{"formula": "CHOH on Rh(111)", "xc": "r²SCAN+rVV10//rev-vdW-DF2", "remark": "the same calculation in rev-vdW-DF2 missed its lab check; the slab's lower magnetic state isn't used", "E_form (ref. CH₄(g), H₂O(g), H₂(g)) [eV]": 1.27}
{"formula": "AlO adsorbed on Mo(111)", "xc": "rev-vdW-DF2", "remark": "this method missed its lab check", "formation energy with Al(s), H₂O(g) and H₂(g) as reference states [eV]": -2.73}
{"formula": "CCHCHCC on Ru(101̄1)", "xc": "r²SCAN+rVV10//rev-vdW-DF2", "remark": "the same calculation in rev-vdW-DF2 missed its lab check", "formation energy relative to CH₄(g) and H₂(g) [eV]": 5.04}
{"formula": "SiOH adsorbed on Si-terminated hexagonal MoSi2(10-11)", "xc": "rev-vdW-DF2", "remark": "this method missed its lab check", "E_form (ref. H₂O(g), SiH₄(g), H₂(g)) [eV]": -1.64}
{"formula": "IrH(PF3)3 adsorbed on Ir(111)", "xc": "optB88-vdW//rev-vdW-DF2", "remark": "the same calculation in rev-vdW-DF2 missed its lab check", "formation energy referenced to solid Ir and gas-phase HF, PH₃ and H₂ [eV]": -8.71}
{"formula": "H_i near the a-HfO₂/a-SiO₂ interface", "case": "0.8 Å into the amorphous SiO2 from interface 1, bonded to 1 O at charge +1, bonded to 1 Hf at charge -1, Fermi level at the VBM of amorphous HfO2, against H2 molecules", "xc": "r2SCAN", "remark": "one site in one model; the H stays a proton, with its electrons on the stack's own atoms; not converged with the cell's size; not checked against measurements", "defect formation energy in charge state 0 [eV]": 1.90}
{"formula": "CH₃NHCH₂ on Cu(111)", "xc": "RPBE//rev-vdW-DF2", "remark": "the same calculation in rev-vdW-DF2 missed its lab check", "E_form (ref. CH₄(g), NH₃(g), H₂(g)) [eV]": 3.24}
{"formula": "Ti(cyclo[CCHCHCHCHCH])(C6H6) adsorbed on Al-terminated γ-TiAl(110)", "xc": "r²SCAN+rVV10//rev-vdW-DF2", "remark": "the same calculation in rev-vdW-DF2 missed its lab check; the slab's lower magnetic state isn't used", "formation energy with Ti(s), CH₄(g) and H₂(g) as reference states [eV]": 12.96}